Computed values

Task: estimate the HSE06 hybrid DFT result for the (11-20) surface of Mn2AuN (space group R-3m) (5.7 Å film) (remark: doubtful: it includes the strain energy of another functional's geometry).
Answer: surface energy γ 1.12 J/m²

Q: What does r2SCAN+SOC give for the (100) surface of Rh3BSn (space group I4/mcm) (8.6 Å film) (remark: doubtful: it includes the strain energy of another functional's geometry)?
A: The surface energy γ is 1.70 J/m².

Q: What does DFT (PBEsol) give for the BaRhIn2 (001) surface (space group Cmcm) (4.0 Å slab)?
A: The surface energy γ is 0.96 J/m².

Q: What does DFT (PBEsol) give for the Sc2PdAg (110) surface (space group P4/mmm) (14.1 Å slab)?
A: The surface energy γ is 1.26 J/m².

Q: What does HSE06 hybrid DFT give for the (010) surface of Zr3Pt3ZnAl2 (space group Amm2) (12.2 Å film) (remark: doubtful: it includes the strain energy of another functional's geometry)?
A: The surface energy γ is 2.19 J/m².

Task: estimate the DFT-LDA result for the Au3Al2 (0001) surface (space group R-3m) (10.3 Å slab) (remark: doubtful: it includes the strain energy of another functional's geometry).
Answer: surface energy γ 1.29 J/m²

Q: What does r2SCAN meta-GGA give for the Y2Cu2Ga (100) surface (space group C2/c) (9.1 Å slab)?
A: The surface energy γ is 1.22 J/m².

Task: estimate the BEEF-vdW result for the Sc5CoAg4 (101) surface (space group P4/mmm) (9.6 Å slab) (remark: doubtful: it includes the strain energy of another functional's geometry).
Answer: surface energy γ 1.28 J/m²